| Compound | System | Theory | Remark | Result |
|---|---|---|---|---|
| amorphous Al2O3 with 7.2 OH per nm² | bis(ethylcyclopentadienyl)ruthenium adsorbed, 1.11 nm² cell | transition-state theory on rev-vdW-DF2//r2SCAN+rVV10 | not checked against measurements; includes a surface proton's move; one patch of a glass that a learned potential made; the slab has a lower form | kB T² d ln k_des/dT for molecular desorption at 250 °C 0.88 eV; log10[k_des,mol (s⁻¹)] at 150 °C 7.3; log10[k_des,mol (s⁻¹)] at 250 °C 9.4; log10[k_des,mol (s⁻¹)] at 350 °C 10.7; log10[k_des,mol (s⁻¹)] at 450 °C 11.6 |
| clean Ge-terminated Si(001)-(2×1) | reaction S (adatom) + Ge (top layer) → S (top layer) + Ge (adatom) (an adatom's exchange into the top layer), 2.36 nm² slab cell | r2SCAN+rVV10 | not checked against measurements | reaction energy -0.41 eV |